Simulation summary

r²SCAN predicts that the (111) surface plane of A15 Nb3Sn [Pm-3n, No. 223] has a work function φ of 3.9 eV.

r2SCAN+rVV10 gives the (10-12) surface of BaGeTeO6 [P-6c2] (remark: may be polar) a surface energy σ of 1.1 J/m^2.

HSE predicts that monoclinic BaBi2O4 [C2/c, No. 15] has a theoretical lowest direct bandgap of 3.99 eV and a theoretical band gap including spin-orbit coupling of 3.81 eV.

r²SCAN gives the (111) surface of Hf2Zr2O [C2/m] a surface energy σ of 1.8 J/m^2.

r2SCAN+rVV10 gives orthorhombic Ra4Sb4Se11 [Pnnm, No. 58] a magnetic moment of 0.0 Bohr magnetons per atom.

r2SCAN+rVV10 predicts that the (011) surface plane of orthorhombic Sb2Sc5Te2 [Cmce, No. 64] has a surface energy σ of 1.0 J/m^2.

r²SCAN gives tetragonal AsSe2SiZr2 [P-4m2, No. 115] an average volume per atom of 21 Å^3/atom.

G0W0 with spin-orbit coupling gives monoclinic S2SeSnTl2 [C2/m, No. 12] a theoretical band gap of 1.7 eV.